Computed values

DFT (LDA) run on AlZnPdBa(11-20) slab (space group No. 160), 10.9 Å thick film finished: electronic density of states near the Fermi level (within about 0.2 eV) = 0.700 states/eV per atom
DFT (r2SCAN) run on TaZr4C4(100) slab (space group No. 87), 7.3 Å thick film finished: electronic density of states near the Fermi level (within about 0.2 eV) = 0.396 states/eV per atom